- bare Ru(0001) vs. a-SiO2 (4.1 OH/nm²), initial uptake of bis(tert-butylimido)bis(dimethylamido)molybdenum with no inhibitor, precursor at 10 Pa: transition-state theory on rev-vdW-DF2//r2SCAN+rVV10 (no better than guessing on published processes) (remark: this method missed its lab check on sticking probabilities; first steps on ideal surfaces, not a film's selectivity; one patch of a glass that a learned potential made; the slab has a lower form; this approach missed its lab check on selectivity; uptake on Ru(0001) may be too high; uptake on SiO2 may be too high) log10 of the uptake rate on Ru(0001) over that on SiO2 (150 °C) 0.0, log10 of the uptake rate on Ru(0001) over that on SiO2 (250 °C) 0.0, log10 of the uptake rate on Ru(0001) over that on SiO2 (350 °C) 0.0